Simulation summary

A surface Ti atom (bonded to 5 O, and to C of the adsorbate; 0.7 Å below the adsorbate-free surface's top heavy atom) beside intact adsorbed pyrrole on bare anatase TiO2(101) (coverage 0.86 per nm²) was studied in r2SCAN ΔSCF on r2SCAN+rVV10 geometries (remark: less sure, as electrons probably drifted into a level that the hole pulls down; less sure for a transition metal in a compound), where its Ti 2p3/2 CLS relative to the substrate component equals -0.14 eV and its relaxation contribution to the Ti 2p3/2 chemical shift with respect to the substrate peak equals 0.05 eV.
A surface Ti atom (bonded to 8 Si, and to Cl of the adsorbate; level with the adsorbate-free surface's top heavy atom; one of 3 alike) beside reacted WCl5 (split into Cl4W (on Si and Ti) and Cl (on Ti)) on TiSi$_{2}$(001) (Strukturbericht C54, clean surface) (surface concentration Γ = 0.64 nm⁻²) was studied in r2SCAN ΔSCF on r2SCAN+rVV10 geometries (remark: its lab check passed, but had no case like this; the thin slab distorts; the surface is metastable, as it has a lower form; other products may be lower), where its Ti 2p3/2 CLS relative to the substrate component equals 0.75 eV, its ΔBE_initial(Ti 2p3/2) vs. substrate peak equals 0.98 eV and its relaxation contribution to the Ti 2p3/2 chemical shift with respect to the substrate peak equals -0.23 eV.
Within PBEsol ΔSCF on r2SCAN+rVV10 geometries, a surface Ti atom (bonded to 5 N, and to Cl of the adsorbate; 0.1 Å below the adsorbate-free surface's top heavy atom; one of 2 alike) beside intact adsorbed HfCp2Cl2 on bare TiN(100) (coverage 0.86 per nm²) (remark: its lab check passed, but had no case like this) is found to have a Ti 2p3/2 CLS relative to the substrate component of 0.12 eV.
A Ti atom (in C9H21O3Ti; bonded to 3 O, and to 3 O of the surface) of the adsorbed product of the step O-H* + Ti(OiPr)4 → O-Ti(OiPr)3* + iPrOH on hydroxylated monoclinic ZrO2(001), with 7.5 bridging OH per nm² (coverage 0.93 per nm²) was studied in PBEsol ΔSCF on r2SCAN+rVV10 geometries (remark: not checked against measurements; the product may have lower forms; less sure for a transition metal in a compound), where its core-level Ti 2p3/2 binding-energy shift (relative to Ti bonded to 4 O in gaseous Ti(OiPr)4) equals 0.12 eV.